Simulation summary

diamond cubic Si in Fd-3m, interstitial Y, charge 0, spin 3/2, about Td symmetry, nucleus: Si with 4 Si at 2.33 to 2.35 Å, 4.56 Å from the atom with the most spin, mean of 12 alike | PBEsol on HSE06 geometries (remark: the ground state is unsure; probably depends on the cell's size) | net spin on the atom (in its Voronoi cell) 0.019 electrons
4H-SiC, complex formed by an interstitial H atom and an interstitial H atom, 4H polytype, charge -1, spin 1/2, about C1 symmetry, nucleus: Si with 4 C at 1.89 to 1.90 Å and 1 H at 1.95 Å, 1.95 Å from the atom with the most spin | DD-PBE0 on HSE06 geometries (remark: this charge is never the stable one) | net spin on the atom (in its Voronoi cell) 0.016 electrons